Y2Au3ZnAl4 in P-4m2
functional: r2SCAN meta-GGA
spectral position of the reflectivity minimum: 410 nm
reflectance at the dip: 41 %

hexagonal SrInGe in P63/mmc
functional: r2SCAN meta-GGA
spectral position of the reflectivity minimum: 430 nm
reflectance at the dip: 45 %

rhombohedral ordered Ba0.25Sr0.5Ca0.25In in R-3m
functional: r2SCAN meta-GGA
spectral position of the reflectivity minimum: 520 nm
reflectance at the dip: 58 %

orthorhombic La3Rh2Ag2Ge4 in Immm
functional: r2SCAN meta-GGA
spectral position of the reflectivity minimum: 420 nm
reflectance at the dip: 39 %

rhombohedral TaVC2 in R-3m
functional: r2SCAN meta-GGA
spectral position of the reflectivity minimum: 430 nm
reflectance at the dip: 40 %

Fe4CoGa in P4/mmm
functional: r2SCAN meta-GGA
spectral position of the reflectivity minimum: 460 nm
reflectance at the dip: 51 %

orthorhombic YHf2P3 in Immm
functional: r2SCAN meta-GGA
spectral position of the reflectivity minimum: 610 nm
reflectance at the dip: 29 %

TiWMoMn in F-43m
functional: r2SCAN meta-GGA
spectral position of the reflectivity minimum: 600 nm
reflectance at the dip: 56 %

monoclinic Y6P3SeS2 in C2/m
functional: r2SCAN meta-GGA
spectral position of the reflectivity minimum: 630 nm
reflectance at the dip: 4 %

SrCaPt in Pnma
functional: r2SCAN meta-GGA
spectral position of the reflectivity minimum: 430 nm
reflectance at the dip: 26 %

tetragonal Pd7SbTe2 in I4/mmm
functional: r2SCAN meta-GGA
spectral position of the reflectivity minimum: 470 nm
reflectance at the dip: 35 %

tetragonal SrNbRuAs2 in I-4m2
functional: r2SCAN meta-GGA
spectral position of the reflectivity minimum: 560 nm
reflectance at the dip: 37 %

SrMgAu2Al in I-4m2
functional: r2SCAN meta-GGA
spectral position of the reflectivity minimum: 440 nm
reflectance at the dip: 56 %

orthorhombic SrZnIn3 in Cmcm
functional: r2SCAN meta-GGA
spectral position of the reflectivity minimum: 540 nm
reflectance at the dip: 57 %

orthorhombic Mg3Ga2Al2 in Immm
functional: r2SCAN meta-GGA
spectral position of the reflectivity minimum: 430 nm
reflectance at the dip: 79 %

rhombohedral Sc8O3N5 in R-3m
functional: r2SCAN meta-GGA
spectral position of the reflectivity minimum: 500 nm
reflectance at the dip: 2 %

tetragonal Ba2AgS2I2 in I4/mmm
functional: r2SCAN+rVV10
spectral position of the reflectivity minimum: 490 nm
reflectance at the dip: 9 %

monoclinic Sr3Sc2Bi4 in C2/m
functional: r2SCAN+rVV10
spectral position of the reflectivity minimum: 420 nm
reflectance at the dip: 34 %

tetragonal Ca2MgCu4Ge3 in P-4m2
functional: r2SCAN meta-GGA
spectral position of the reflectivity minimum: 390 nm
reflectance at the dip: 41 %

tetragonal LaNiPdGe2 in I-4m2
functional: r2SCAN meta-GGA
spectral position of the reflectivity minimum: 660 nm
reflectance at the dip: 38 %

YbAc2Mg in Fm-3m
functional: r2SCAN meta-GGA
spectral position of the reflectivity minimum: 650 nm
reflectance at the dip: 52 %

hexagonal Mg3PdCu2In3 in P-62m
functional: r2SCAN meta-GGA
spectral position of the reflectivity minimum: 700 nm
reflectance at the dip: 66 %

monoclinic AgSn2GeSe4 in P2/m
functional: r2SCAN meta-GGA
spectral position of the reflectivity minimum: 440 nm
reflectance at the dip: 52 %

VFe4Ga in Cmmm
functional: r2SCAN meta-GGA
spectral position of the reflectivity minimum: 500 nm
reflectance at the dip: 53 %

B1 LaTe
functional: r2SCAN+rVV10
spectral position of the reflectivity minimum: 480 nm
reflectance at the dip: 10 %

tetragonal VMnRuAl in P4mm
functional: r2SCAN meta-GGA
spectral position of the reflectivity minimum: 480 nm
reflectance at the dip: 51 %

MnFe6Co in R-3m
functional: r2SCAN meta-GGA
spectral position of the reflectivity minimum: 440 nm
reflectance at the dip: 49 %

hexagonal Zr2Sb in P-62m
functional: r2SCAN meta-GGA
spectral position of the reflectivity minimum: 440 nm
reflectance at the dip: 36 %

orthorhombic RbYAuTe3 in Cmcm
functional: r2SCAN+rVV10
spectral position of the reflectivity minimum: 680 nm
reflectance at the dip: 14 %

orthorhombic HfPd2 in Cmcm
functional: r2SCAN meta-GGA
spectral position of the reflectivity minimum: 440 nm
reflectance at the dip: 43 %

Co2GeSi in P21
functional: r2SCAN meta-GGA
spectral position of the reflectivity minimum: 420 nm
reflectance at the dip: 35 %

rhombohedral Sc8CTe3Se3 in R-3m
functional: r2SCAN meta-GGA
spectral position of the reflectivity minimum: 460 nm
reflectance at the dip: 23 %